* AuAg8In3 in P3m1, substitutional Cd on the Ag site (Cd(Ag)) (site 7 of 8), 1 in 32: HSE06 (remark: doubtful) energy of substitution -0.13 eV